Simulation summary

Calculations on InGa2AlO6 in R3 with SevenNet-0 (machine-learned potential) yield a C44 of 60.38 GPa, a ν_VRH of 0.324, a longitudinal sound velocity v_l (polycrystalline) of 6.842 km s⁻¹, a transverse sound velocity v_t of the polycrystalline aggregate of 3.492 km s⁻¹ and a θ_D from the mean sound velocity of 532.0 K.

With MACE-MPA-0 (machine-learned potential), we obtain for tetragonal Ir4NiSi10 in I4/m, tetragonal a C44 of 41.93 GPa.